Within DFT-r2SCAN, silver solute at the Σ5 (310)[001] coincidence-site-lattice symmetric tilt boundary in bcc molybdenum (substituting on the most open Mo site, one solute atom per 0.78 nm²) (remark: this method missed its lab check) is found to have a solute binding energy relative to a substitutional site in bulk Mo, negative if bound of -0.73 eV.